Computed values

compound, space group, case, method, remark, result
Sc3InN4, Pmmm, +1.2% biaxial strain in the (010) plane, DFT (PBEsol), without LO-TO splitting, highest zone-center phonon 573 cm⁻¹
BaZn2GaSi, I4mm, -, DFT (r2SCAN), -, volume 21.1 Å³ per atom
ordered YTiSi0.25Ge0.75, I4mm, -, DFT (PBEsol), -, density of states within about 0.4 eV of the Fermi level 1.069 states/eV per atom; shear modulus (Hill average) 49.69 GPa; Young's modulus (Hill average) 126.9 GPa; highest zone-centre vibration of the computed cell 300.1 cm⁻¹; energy of mixing from YTiGe and YTiSi in the P4/nmm structure -0.189 meV/atom; Poisson's ratio (Hill average) 0.277
HfNi2Si2, I4/mmm, at 20 GPa, hybrid DFT (HSE06), -, volume 12.2 Å³ per atom
ordered Si0.5Ge0.5SSe, P21, -, rVV10, -, formation energy -0.43 eV per atom
TaVCrRu, P4mm, -, DFT (LDA), -, density of states within about 0.2 eV of the Fermi level 0.490 states/eV per atom; mean Fermi velocity 3.331 10⁵ m/s
TaV2MoO6, R3, -, DFT (r2SCAN), doubtful, magnetic moment 0.30 μB per atom
Ta2V3Mn, R-3m, in the unit cell of Zr2V3Mn, PET-OMat-S (machine-learned potential), -, lowest optical phonon at the zone centre (negative if imaginary) 121.8 cm⁻¹
Sb2SnSe5, P1, (001) in-plane biaxial strain of -2.4%, rVV10, -, volume 32.4 Å³ per atom
FrNS3, R3m, -, DFT (r2SCAN), -, lowest optical phonon at the zone centre (negative if imaginary) 55.78 cm⁻¹
GeO, P213, -, WC, -, volume 14.1 Å³ per atom
La3Zn2Ge, Cmmm, -, DFT (PBEsol), -, lowest optical phonon at the zone centre (negative if imaginary) 26.57 cm⁻¹; electron-phonon coupling constant λ 0.952; electrons' mean free path at 300 K 2.069 nm